Simulation summary

Calculations on Te on P's site next to interstitial H in zinc-blende GaP (space group F-43m) (charge 0, atom: P with 4 Ga at 2.34 to 2.36 Å, 2.9 Å from the defect) with HSE06 ΔSCF on r2SCAN geometries (remark: such values missed their lab check, which had only other elements; one k-point can split like atoms by about 0.3 eV) yield a P 2p binding energy shift with respect to the pristine bulk of -0.18 eV.